Computed values

| Compound | Space group | System | Method | Result |
|---|---|---|---|---|
| Ag1 Al5 Ni1 Rh1 | P3m1 | - | mBEEF | density of states N(E) averaged over approximately E<sub>F</sub> ± 0.2 eV 0.227 states/eV per atom |
| Hg1 Pb3 S4 | P4/mmm | - | revTPSS | density of states N(E) averaged over approximately E<sub>F</sub> ± 0.2 eV 0.076 states/eV per atom |
| Mn4 Pb1 Si3 Sr2 | Amm2 | at the lattice parameters of Sr<sub>2</sub>Mn<sub>4</sub>Si<sub>3</sub>Ge | r²SCAN | density of states N(E) averaged over approximately E<sub>F</sub> ± 0.2 eV 0.440 states/eV per atom; spin polarization near the Fermi level -18.90 %; maximum spin magnetic moment on a single atom 2.348 Bohr magnetons |
| Ag1 Co4 Ru2 | R3m | at the lattice parameters of Ru<sub>2</sub>Co<sub>4</sub>Cu | optPBE-vdW | density of states N(E) averaged over approximately E<sub>F</sub> ± 0.2 eV 1.294 states/eV per atom; spin polarization near the Fermi level -21.56 %; maximum spin magnetic moment on a single atom 1.543 Bohr magnetons |
| La3 Pb1 Ru1 | Pm-3m | at the lattice parameters of La<sub>3</sub>RuSn | r²SCAN | density of states N(E) averaged over approximately E<sub>F</sub> ± 0.2 eV 0.520 states/eV per atom; Hill-averaged shear modulus G<sub>H</sub> 27.83 GPa; polycrystalline Young's modulus (Hill) 71.80 GPa; stiffness matrix element C11 97.05 GPa; stiffness matrix element C12 37.04 GPa; stiffness matrix element C44 26.46 GPa |
| Ag2 Sr1 | P6/mmm | - | PBEsol+SOC | density of states N(E) averaged over approximately E<sub>F</sub> ± 0.2 eV 0.380 states/eV per atom; Fermi-surface average of v<sub>F</sub> 7.308 10⁵ m/s |
| Ge1 O1 Sn3 | Cmcm | - | GGA-PBEsol | density of states N(E) averaged over approximately E<sub>F</sub> ± 0.2 eV 0.353 states/eV per atom |
| Au3Ga2 | P-3m1 | - | r²SCAN | density of states N(E) averaged over approximately E<sub>F</sub> ± 0.2 eV 0.284 states/eV per atom |